- diamond (carbon), Ag_C, spin magnetic moments of 2 and 3 μB in charge states +1 and 0, respectively: hybrid DFT (HSE06) (remark: the spin is unsure; such values missed their lab check) energy released on relaxing charge state +1 from the equilibrium geometry of charge state 0 to its own 0.16 eV, S (q = +1, from the q = 0 geometry) 4.5, ħΩ (charge +1, +1/0 configuration coordinate) 36 meV, energy released on relaxing charge state 0 from the equilibrium geometry of charge state +1 to its own 0.15 eV, S (q = 0, from the q = +1 geometry) 4.4, ħΩ (charge 0, +1/0 configuration coordinate) 34 meV
- hydroxylated α-Al2O3(0001), with 15.3 bridging OH per nm², band of the bend of OH bonded to two Al (mixed with the Al-O stretch of OH bonded to two Al; the 3rd highest in wavenumber of 3 such; one mode per cell) at the reacting site after the step Ru(chd)(CO)3 → Ru(chd)(CO)2* + CO (chd = 1,3-cyclohexadiene), 1.4 nm² cell: rev-vdW-DF2 (remark: such values missed their lab check in r2SCAN+rVV10; the product may have lower forms; less sure, as it couples to atoms that were held) ω_harm 651 cm-1
- hydroxylated monoclinic ZrO2(-111) surface (4.5 bridging OH/nm²), Hf atom (bonded to 6 C and 2 Cl, and to 2 O of the surface) of intact adsorbed HfCp2Cl2, at a coverage of 0.75/nm²: r2SCAN+rVV10 (remark: partly dissociated, with a bond stretched by over 18%; at best metastable, as a reacted form is lower; a bond of the surface opens) min. Hf-C bond distance 2.42 Å, longest Hf–C bond length 2.54 Å, min. Hf-Cl bond distance 2.49 Å, longest Hf–Cl bond length 2.62 Å, minimum Hf–O bond distance to the substrate 2.14 Å, longest Hf–O bond length to the surface 2.23 Å
- Zn-doped Ge (Fd-3m, 6.8×10²⁰ cm⁻³, 1.56 at.% substitutional Zn), neutral dopants in a periodic supercell, undoped r2SCAN lattice parameters, without SOC, CBM taken at L: LAK on r2SCAN geometries (remark: not checked against measurements) Γ-valley offset from the conduction band edge in the undoped material 0.032 eV, shift of the Γ-point conduction band valley relative to E_C after doping 0.017 eV, Δ-valley energy at 0.81 Γ–X relative to the CBM (undoped) 0.301 eV, change in E_valley − E_c on doping for the conduction valley at k = 0.81 ΓX -0.004 eV
- amorphous In-Ga oxide (In:Ga = 1:5), O atom (bonded to 4 Ga; 2.24 Å from the defect) at an O vacancy (charge +2; the missing O was bonded to 3 Ga; nearest metals Ga at 1.6 Å, Ga at 2.0 Å, Ga at 2.1 Å, In at 2.9 Å and Ga at 3.6 Å): DFT (r2SCAN) (remark: not checked against measurements; a learned potential made the glass; without the cell's charged background, about 0.2 eV higher per unit of positive charge; with the core hole its sign may differ) O 1s XPS binding energy shift (initial-state approximation) referenced to the mean of all O sites in the defect-free film 1.03 eV, defect-induced initial-state shift in the O 1s binding energy of the same atom 0.68 eV
- hydroxylated m-HfO2(-111) with terminal and bridging OH coverages of 2.3 and 2.3 nm⁻², C atom (bonded to 3 H and C; one of 3 alike) of intact adsorbed tBuOH, at a coverage of 0.76/nm²: HSE06 ΔSCF on r2SCAN+rVV10 geometries (remark: its lab check passed, but had no case like this) C 1s binding energy (referenced to the vacuum level of the adsorbate-free surface, calibrated to one measured line) 290.01 eV
- bare Ta(110), reacted Ru(EtCp)2 (split into C14H17Ru (on Ta) and H (on Ta)), coverage 0.81 per nm²: r2SCAN on r2SCAN+rVV10 geometries (remark: other products may be lower) work function after adsorption 3.45 eV
- AlSc (space group Pm-3m, no. 221), freestanding nanowire (growth direction [111], diameter 0.58 nm), periodic Al4Sc4 cell of 8 atoms, current parallel to the wire, at 300 K: PBEsol on rescaled r2SCAN geometries (remark: not checked against measurements; partly reconstructed from the ideal cut) Sharvin conductance 1.85 G₀, Sharvin conductance per unit cross section G_Sh/A 0.553 ×10¹⁵ S/m², (G_bal/A)/(G_bal/A)_bulk 1.47, bulk-normalized conductivity (CRTA, same τ as bulk) 0.993, G↑/(G↑ + G↓) in the ballistic limit (↑ = majority spin) 44 %
- an extra Cd atom in amorphous Si3N4, charge 0, mean over cells: DD-PBE0 on r2SCAN geometries (remark: not checked against measurements; a learned potential made the glass; the guest binds to a flaw of the glass in some cells; a lower path may be missing) migration barrier over 10 Å from the lowest-energy site 4.98 eV
- bromellite (beryllium monoxide), F_O, spin magnetic moments of 0 and 1 μB in charge states -1 and -2, respectively: HISS (remark: one charge is never the lowest (negative U); this method missed its lab check) double acceptor level (2-/1-) above E_v 10.18 eV, double acceptor level (2-/1-) below E_c 0.67 eV
- solid Fe(C8H7)(C5H5) (C8H7 has SMILES CC#Cc1ccc[cH-]1), molecular crystal, sp. gr. P-1, Z(primitive) = 4: rev-vdW-DF2 (remark: this method missed its lab check on differences between like compounds; probably too high, as the crystal has no thermal expansion or disorder) ΔS_sub(298 K, 1 bar) 210 J/(mol K)
- the aqueous cleavage of the Sc-N bond of Sc(OH)2(H2O)-NHSc(OH)2(H2O) (a cluster model of ScN) by HF2⁻, 3 further explicit waters, etchant at 1 mol/L, a path on which the metal first binds the new group: PBE0-D3(BJ)/SMD//B3LYP-D4 (remark: this method missed its lab check; the change with temperature is unreliable; the metal has fewer neighbors than in many solids, so may react far more easily than its film; the metal may hold too few waters; ωB97M-V's barriers on metals are below measured ones; forms with a further bridge, which can be much lower, were left out) log10 of the Eyring rate constant per bond (s⁻¹) at 80 °C and 1 M etchant 7.0
- Ni(CH3NC(CH3)NCH2)(Me-amd) adsorbed on Ni/Si-terminated NiSi(010) (axes b < a < c), Me-amd: N,N'-dimethylacetamidinate: rev-vdW-DF2 (remark: the surface itself rearranges) longest nickel-nitrogen bond length in the adsorbate 2.00 Å
- C on Si's site near the interface of pseudomorphic Si0.75Ge0.25 on Si(001), 2.0 Å into the Si from interface 1, Si coordination 4: hybrid DFT (HSE06) (remark: one site in one model; shallow levels aren't counted) lowest-energy charge state over the entire Si0.75Ge0.25 bandgap 0.00 e
- aqueous oxidation of the Si-H bond of SiH(CH3)2-H (a cluster model of hydrogen-rich SiC or SiCO) by HO2⁻, single-step oxidation in 1 M etchant, 3 extra water molecules treated explicitly: ωB97M-V/C-PCM//B3LYP-D4 (remark: this method missed its lab check; the change with temperature is unreliable) log10 of the Eyring rate constant per bond (s⁻¹) at 80 °C and 1 M etchant -0.8
- amorphous SiO2 (OH/Si = 1/6, modeled as Si36O75H6), one NO molecule, at one cell's bottleneck, in a ring of 10 Si and 10 O atoms, centred 2.34 Å from the nearest atom of the undisturbed glass, closest contact N to O 2.51 Å: r2SCAN on r2SCAN+rVV10 geometries (remark: not checked against measurements; the glass is a bond-switching model; the search can miss sites where the gas takes an electron or reacts) gas permeation barrier, taken as the maximum insertion energy along the easiest path through the glass with respect to the free gas 0.42 eV, diffusion barrier (highest point on the lowest-barrier path through the glass, relative to the lowest-energy site) 0.57 eV